DFT results

Q: What does rev-vdW-DF2 give for the reaction Ru(CH2CHCH2)2(cod)* → Ru(cyclo[CCH2CH2CHCHCH2CH2CH])(CH2CHCH2)2* + H* on Ru(0001) (cod: 1,5-cyclooctadiene) (remark: it probably has a faster way to split)?
A: The stretched C-H bond length in the TS geometry (bond breaking) is 1.51 Å, the TS imaginary mode frequency with a frozen slab (absolute value) is 666 cm^-1, the q_Bader(ads) at the TS is -0.28 e and the ZPE(TS) − ZPE(reactant state) is -0.22 eV.